First-principles data

Formula; Symmetry; Theory; Remark; Result
magnesium carbodiimide; R-3m; PET-OMAD-S (machine-learned potential); -; "elastic constant C11 145.9 GPa; elastic constant C12 47.12 GPa; elastic constant C13 63.03 GPa; elastic constant C33 369.4 GPa; elastic constant C44 -2.93 GPa"
RuZrLiSb; F-43m; SevenNet-0+D3(BJ) (machine-learned potential); -; "elastic constant C11 123.1 GPa; elastic constant C12 137.8 GPa; elastic constant C44 42.64 GPa"
caesium nitrate; R32; GGA-PBEsol; -; "elastic constant C11 22.26 GPa; elastic constant C12 11.42 GPa; elastic constant C13 11.82 GPa; elastic constant C33 14.81 GPa; elastic constant C44 2.47 GPa"
scheelite LuNbO4; I41/a; GGA-PBEsol; doubtful: the cell is unstable against strain in DFT; "elastic constant C11 281.9 GPa; elastic constant C12 130.9 GPa; elastic constant C13 73.06 GPa; elastic constant C33 229.7 GPa; elastic constant C44 32.99 GPa"
NbZr2YO8; I-4; GGA-PBEsol; -; "elastic constant C11 327.6 GPa; elastic constant C12 103.2 GPa; elastic constant C13 87.49 GPa; elastic constant C33 293.6 GPa; elastic constant C44 27.43 GPa"
InAg2Sr; F-43m; PET-OMAD-S (machine-learned potential); -; "elastic constant C11 45.05 GPa; elastic constant C12 50.61 GPa; elastic constant C44 -10.08 GPa"
AuScSe2; P-3m1; MACE-MPA-0+D3(BJ) (machine-learned potential); doubtful: the cell is unstable against strain in DFT; "elastic constant C11 108.0 GPa; elastic constant C12 80.63 GPa; elastic constant C13 76.13 GPa; elastic constant C33 144.4 GPa; elastic constant C44 -15.79 GPa"
InAl5N4P2; P3m1; PET-MAD-S 1.6 (machine-learned potential); -; "elastic constant C11 200.7 GPa; elastic constant C12 99.13 GPa; elastic constant C13 42.11 GPa; elastic constant C33 134.0 GPa; elastic constant C44 -283.6 GPa"
IrCdKH6; F-43m; BLYP+D3(BJ)+SOC; doubtful: the cell is unstable against strain in DFT; "elastic constant C11 80.97 GPa; elastic constant C12 31.36 GPa; elastic constant C44 -9.18 GPa"
RbWF6; R-3; HSE; doubtful: the run may have ended in a false, metastable or unconverged electronic or spin state; "elastic constant C11 -36.00 GPa; elastic constant C12 57.59 GPa; elastic constant C13 3.81 GPa; elastic constant C33 15.70 GPa; elastic constant C44 -36.30 GPa"
lutetium orthotantalate; I41/a; SevenNet-0+D3(BJ) (machine-learned potential); doubtful: the cell is unstable against strain in DFT; "elastic constant C11 276.2 GPa; elastic constant C12 137.1 GPa; elastic constant C13 73.39 GPa; elastic constant C33 237.3 GPa; elastic constant C44 29.53 GPa"
ZnLiAgTe2; P3m1; SevenNet-l3i5 (machine-learned potential); doubtful: the cell is unstable against strain in DFT; "elastic constant C11 41.73 GPa; elastic constant C12 37.28 GPa; elastic constant C13 16.11 GPa; elastic constant C33 43.89 GPa; elastic constant C44 -12.57 GPa"
LaHf2NbO8; I-4; GGA-PBEsol; doubtful: the cell is unstable against strain in DFT; "elastic constant C11 275.7 GPa; elastic constant C12 103.1 GPa; elastic constant C13 104.9 GPa; elastic constant C33 238.7 GPa; elastic constant C44 22.64 GPa"
InCuAg2; F-43m; PET-MAD-S 1.6 (machine-learned potential); -; "elastic constant C11 142.1 GPa; elastic constant C12 74.98 GPa; elastic constant C13 57.79 GPa; elastic constant C33 160.4 GPa; elastic constant C44 16.34 GPa"
Mo2NbZrGe2; P4mm; GGA-PBEsol; doubtful: the cell is unstable against strain in DFT; "elastic constant C11 210.9 GPa; elastic constant C12 249.3 GPa; elastic constant C13 111.6 GPa; elastic constant C33 364.9 GPa; elastic constant C44 78.10 GPa"
PbPo; F-43m; PET-MAD-S 1.6 (machine-learned potential); doubtful: the cell is unstable against strain in DFT; "elastic constant C11 24.92 GPa; elastic constant C12 23.06 GPa; elastic constant C44 -3.49 GPa"